Within HSE06-D3(BJ)//r²SCAN+rVV10, the reaction O-H* + MoCl5 → O-MoCl4* + HCl at a full inhibitor layer of bis(dimethylamino)dimethylsilane (bound by SiMe2(NMe2)2 + H* → SiC4H12N* + C2H7N; 2.1 per nm²) on a-SiO<sub>2</sub> with an OH site density of 4.1 sites/nm² (1.45 nm² cell) (remark: not checked against measurements; its electronic state is in doubt; one patch of a glass that a learned potential made; the slab has a lower form) is found to have a transition-state energy (relative to the separated reactants) of 0.37 eV, an activation barrier (from the adsorbed state) of 1.30 eV, a shift of the transition-state energy by the inhibitor (inhibited less uninhibited surface, each at its best site) of 0.87 eV and a reaction energy (from the separated reactants to the adsorbed products) of 0.29 eV.